First-principles data

Ga5Al2Sb7 [Imm2, #44], Li_{i}^{0}, 28-atom cell, from the pure elements; TPSS (remark: doubtful: it includes the strain energy of another functional's geometry); ΔEf 0.09 eV
BaC2N2S2 [C2/c, #15], V_{N}^{0}, 28-atom cell, from the pure elements; DFT (r2SCAN); ΔEf 3.55 eV
CaFeOS [P63mc, #186], V_{Fe}^{0}, 32-atom cell, from the pure elements; r2SCAN+rVV10 (remark: not the ground state; doubtful: it includes the strain energy of another functional's geometry); ΔEf 0.12 eV
Ge4S2SeTe [Pm, #6], V_{Ge}^{0} (site 1 of 4), 32-atom cell, from the pure elements; rVV10; ΔEf 1.00 eV